Calculated properties

With DD-RSH-CAM, we obtain for an interstitial Mg atom in Aurivillius-phase SrBi2Ta2O9 (Cmc21) a distance from the Mg atom to its nearest neighbour, O (charge +2) of 1.89 Å and a distance from the Mg atom to its nearest neighbour, O (charge 0) of 1.89 Å.